Calculated properties

fcc Pt(100) deposited on orthorhombic CaTiO3(010) | r²SCAN+rVV10 | shortest distance across the interface: 2.05 angstrom | interface dipole: 0.978 eV
Ni(001) on a Ti-terminated PbTiO3(100) substrate | r²SCAN+rVV10 | interfacial distance: 1.85 angstrom
Sc6Zn2N [Fm-3m] | r²SCAN | shear modulus G: 61 GPa | elastic modulus (E): 146 GPa
cubic GaAs(100) grown on tetragonal BaTe3(001) | r²SCAN+rVV10 with HSE06 band edges | valence band step from BaTe3 to GaAs: 0.488 eV | conduction band step from BaTe3 to GaAs: 0.411 eV
cubic GaP(110) grown on cubic Si(110) | r²SCAN+rVV10 with HSE06 band edges | valence band step from Si to GaP: -0.386 eV | conduction band step from Si to GaP: 0.711 eV [experiment: the interface of Si with GaP: valence band offset 0.8 eV (Si's edge is the higher, no intralayer), conduction band offset 0.33 eV (GaP's edge is the higher, (110) face, amorphous or crystalline Si on GaP(110), photoemission)]
P4/nmm BaHCl(001) on P4/nmm LaOF(001) | r²SCAN+rVV10 with HSE06 band edges | valence band step from LaOF to BaHCl: 0.637 eV | conduction band step from LaOF to BaHCl: -1.32 eV
hexagonal Ti(0001)/monoclinic BaTi2O5(001) stack | r²SCAN+rVV10 with HSE06 band edges (remark: this method failed a lab check: a barrier's change between two metals on one substrate) | Ec − EF at the interface: 0.244 eV | EF − Ev at the interface: 3.33 eV
Mo(110) on a rock salt-type TaN(110) substrate | r²SCAN+rVV10 | interfacial distance: 1.99 angstrom
NaCdZnAlS4 [I-4] | r²SCAN | net magnetic moment μ: 0.00 μ_B/atom
cubic VN(100)/cubic ZnSe(100) stack | r²SCAN+rVV10 with HSE06 band edges (remark: this method failed a lab check: a barrier's change between two metals on one substrate) | Ec − EF at the interface: 0.985 eV | EF − Ev at the interface: 1.36 eV
film of LaSi2 on BeTe(001) | r²SCAN with HSE06 band edges (remark: this method failed a lab check: a barrier's change between two contacts on one III–V crystal; this method failed a lab check: a barrier's change between two nitrides or other such compounds on Si or Ge) | Ec − EF at the interface: 1.42 eV | EF − Ev at the interface: 0.984 eV
orthorhombic MoO3(100) deposited on hexagonal LaSeF(10-10) | r²SCAN+rVV10 | work of separation: 0.407 J/m² | shortest distance across the interface: 2.49 angstrom | interface dipole: 1.65 eV
hexagonal Pt2Ge(10-11)/hexagonal AlN(10-10) stack | r²SCAN+rVV10 with HSE06 band edges (remark: this method failed a lab check: a barrier's change between two metals on one substrate) | Ec − EF at the interface: 2.92 eV | EF − Ev at the interface: 2.73 eV
Li3Ga3Te2S4 [I-42d] | r²SCAN | misfit strain ε on the GaAs(001) substrate (optimal simple match with symmetry preserved): 3.9 %
cubic RbI(110) grown on orthorhombic BaI2(100), lattice match 2 | r²SCAN+rVV10 with HSE06 band edges | valence band step from BaI2 to RbI: -0.121 eV | conduction band step from BaI2 to RbI: 0.588 eV
4H-SiC with an Al0.5Si0.5O1.07N0.46 overlayer | r²SCAN with hybrid band edges (remark: a learned potential made the glass) | valence-band offset ΔEv (barrier for holes): 1.77 eV